Calculated properties

Crystal & Case & Method & Remark & Result \\
\hline
amorphous Ga-Zn oxide (Ga:Zn = 1:5) & O atom (bonded to 4 Zn; 2.61 Å from the defect) at an O vacancy holding one H (charge +1; as H on metal; the missing O was bonded to 4 Zn; nearest metals Zn at 1.6 Å, Zn at 2.0 Å, Zn at 2.1 Å, Zn at 2.9 Å and Zn at 3.5 Å) & LAK on r2SCAN geometries & such values missed their lab check; a learned potential made the glass & ¹⁷O C_Q -1.47 MHz \\
amorphous oxide of In and Ga in the atomic ratio 2:1 & O atom (bonded to 2 In and 1 Ga at 1.83 to 2.20 Å), defect-free quenched configuration #7 & HSE06 on r2SCAN geometries & such values missed their lab check; a learned potential made the glass & ¹⁷O C_Q 4.90 MHz \\
a-InGaZnO$_4$ model prepared by cooling at 270 K/ps & O atom (bonded to 2 Ga and 2 Zn; 3.17 Å from the defect) at an O vacancy with one H 2.1 Å away (charge -1; as H on metal; the missing O was bonded to 1 Ga and 3 Zn; the metals nearest to the vacant site are Ga at 1.7 Å, Zn at 1.8 Å, Zn at 2.0 Å, Zn at 2.6 Å and Zn at 2.7 Å) & HSE06 on r2SCAN geometries & such values missed their lab check; a learned potential made the glass; it may ionize in a larger cell; metals trap two of the electrons, and in HSE06 such forms are almost never as stable as charge +1; includes a lasting rearrangement of the glass & ¹⁷O C_Q 3.35 MHz \\
amorphous multicomponent oxide with In, Ga and Zn cations in a mole ratio of 3:1:1 & O atom (bonded to 1 In, 1 Ga and 1 Zn at 1.82 to 2.09 Å) (the lower in coupling of 2 such), defect-free quenched configuration #8 & HSE06 on r2SCAN geometries & such values missed their lab check; a learned potential made the glass & ¹⁷O C_Q -3.88 MHz \\
amorphous oxide of Ga and Zn in the atomic ratio 5:1 & O atom (bonded to 3 Ga; 3.05 Å from the defect) at an O vacancy with one H 4.0 Å away (charge +1; as H on metal; the missing O was bonded to 3 Ga; the metals nearest to the vacant site are Ga at 1.7 Å, Ga at 2.1 Å, Ga at 2.4 Å, Ga at 3.0 Å and Ga at 3.4 Å) & r2SCAN & such values missed their lab check; a learned potential made the glass; includes a lasting rearrangement of the glass & ¹⁷O C_Q 6.38 MHz; EFG tensor asymmetry 0.10 \\
amorphous In-Ga oxide (In:Ga = 1:5) & O atom (bonded to 3 Ga; 2.92 Å from the defect) at an O vacancy holding one H (charge +1; as H on metal; the missing O was bonded to 1 In and 2 Ga; nearest metals Ga at 1.6 Å, In at 2.3 Å, Ga at 2.7 Å, Ga at 2.9 Å and Ga at 3.2 Å) & HSE06 on r2SCAN geometries & such values missed their lab check; a learned potential made the glass; includes a lasting rearrangement of the glass & ¹⁷O C_Q 5.66 MHz \\
amorphous oxide of In and Ga in the atomic ratio 1:1 & O atom (bonded to 1 In and 2 Ga; 3.24 Å from the defect) at interstitial H (charge -1; as H on metal; nearest metals Ga at 1.5 Å, In at 2.3 Å, Ga at 3.2 Å, In at 3.3 Å and Ga at 3.3 Å) & r2SCAN & such values missed their lab check; a learned potential made the glass; usually not the lowest form at this charge & ¹⁷O C_Q 5.80 MHz; EFG tensor asymmetry 0.40 \\
amorphous oxide of In and Ga in the atomic ratio 1:2 & O atom (bonded to 1 In and 3 Ga; 3.84 Å from the defect) at an O vacancy holding one H (charge +1; as H on metal; the missing O was bonded to 3 In and 1 Ga; nearest metals Ga at 1.9 Å, In at 2.1 Å, In at 2.3 Å, In at 2.7 Å and In at 3.6 Å) & r2SCAN & such values missed their lab check; a learned potential made the glass & ¹⁷O C_Q -2.67 MHz; EFG tensor asymmetry 0.20 \\